crystal, symmetry, functional, remark, ΔHf [eV/atom]
tetragonal AlGa₆Mg, "P4/mmm, no. 123", r²SCAN+rVV10, -, 0.04
orthorhombic CdNa₂S₃SeSi, "Cmc2₁, no. 36", r²SCAN, -, -1.03
orthorhombic BCo₂Pd, "Cmcm, no. 63", GAM, doubtful, -0.11
Ru6CoAg, Pm-3, PBEsol, -, 0.59
trigonal AlC₂Hf₃Ta₂, "P3m1, no. 156", r²SCAN, -, -0.58
tetragonal MgSc₂Se₄, "P4̄2m, no. 111", PET-OMat-S (machine-learned potential), -, -1.36
orthorhombic AuCu₂Pd₆Sn₃, "Pmmm, no. 47", HSE06, -, -0.51
LaAsSb, P4/nmm, TM, -, -0.98
tetragonal Cd₅Li₄, "I4/mmm, no. 139", r²SCAN, -, -0.21
trigonal Al₃NiRh, "P3m1, no. 156", r²SCAN, -, -0.76
monoclinic Al₂Au₂S₃Te, "C2, no. 5", r²SCAN, -, -0.63
Ta2MoS2Se4, P3m1, LDA, -, -0.88
triclinic AcLaSeTe₃Tl₂, "P1, no. 1", PBEsol, -, -1.15
Na2Zn2AsP, P-4m2, optB88-vdW, -, -0.38
tetragonal Mo₄Si₃W, "I4/mcm, no. 140", PBEsol, -, -0.42
trigonal O₆RaSb₂, "P3̄1m, no. 162", HSE06, -, -1.94
orthorhombic CaMgO₈Ti₄, "Amm2, no. 38", BEEF-vdW, doubtful: it includes the strain energy of another functional's geometry, -2.91
monoclinic Al₅TiZn₂, "C2/m, no. 12", optPBE-vdW, doubtful: it includes the strain energy of another functional's geometry, -0.16
Ge4SiC, P3m1, r²SCAN, -, 0.42
Zr12AlSi5C6, P-62m, PET-OMAD-S (machine-learned potential), -, -0.84
triclinic C₁₈H₁₆N₂S₄, "P1̄, no. 2", rVV10, -, -0.05
cubic BPd₃Sm, "Pm3̄m, no. 221", r²SCAN, -, -0.52
rhombohedral Sb₃Se₄, "R3̄m, no. 166", rev-vdW-DF2, -, -0.20
rhombohedral Cr₂FeO₆Sc, "R3, no. 146", r²SCAN, not the ground state, -2.55